First-principles data

Calculations on a (100) slab of MnP-type palladium monosilicide (space group Pnma, #62) (11.1 Å thin film) with GGA-PBE yield a WF of 4.8 eV.
With GGA-PBEsol, we obtain for a (010) slab of ordered Zr0.5Ti0.5Si (space group P21/m, #11) (5.5 Å thin film) a WF of 3.9 eV.
With GGA-PBE, we obtain for a (111) slab of Cu2Co (space group Fm-3m, #225) (6.4 Å thin film) (remark: doubtful: the cells may differ in a second way, such as a distortion that only some of them made, so their differences needn't come from the stated change) a WF of 4.3 eV.
Calculations on a (001) slab of rutile vanadium dioxide (7.1 Å thin film) with GGA-PBE yield a WF of 4.8 eV. As measured, VO2 (P21/c) has a work function of 4.81 eV.